DFT results

HSE run on ordered Hf₀.₅Zr₀.₅O₂ (space group Pc), C(O)-Mg(Hf) complex, ordered alloy, lowest-energy configuration for each charge state (remark: the supercell may bias an open shell's anisotropy; a charge isn't stable at this strain; not checked against measurements) finished: ε(-1/-2) − E_VBM at +2% biaxial (001) strain = 3.582 eV
r2SCAN+rVV10 run on hydroxylated (111) surface of bixbyite-type In₂O₃, bearing 3.4 bridging OH groups per square nanometre, reaction OH* + AcOH → OAc* + H2O (surface group's replacement), surface cell area 1.78 nm² (remark: the product isn't quite the equation's) finished: ZPE(separated products) − ZPE(separated reactants) = -0.08 eV
ωB97X-D3(BJ) run on gas-phase protolysis Pt(CH3)(cod)F + HF → Pt(cod)F2 + CH4, cod: 1,5-cyclooctadiene finished: R_Pt–C (reacting bond in reactant 1) = 2.03 Å, Mayer bond index for the Pt-C bond that reacts in the first reactant = 0.94, Hirshfeld charge q_Pt in reactant 1 = 0.44 e, H–F bond length (reacting bond, second reactant) = 0.93 Å, second-reactant Mayer bond order for the H–F bond that undergoes reaction = 0.97
r2SCAN+rVV10 run on amorphous SiOₓ with x = 1.75 (modelled as Si40O70), reaction Si-Si + H2 → Si-H + H-Si of one molecule with one Si-Si bond, at one 2.35 Å bond picked as typical, with the attacked Si bonded to 3 O and 1 Si, and the leaving Si to 3 O and 1 Si at angles of 105°, 112° and 116° to the bond (remark: this method missed its lab check on reaction energies; the glass is a bond-switching model) finished: ΔG of reaction at 25 °C, 1 bar per gas = 0.65 eV, ΔG of reaction at 400 °C, 1 bar per gas = 1.17 eV, ΔG of reaction at 900 °C, 1 bar per gas = 1.86 eV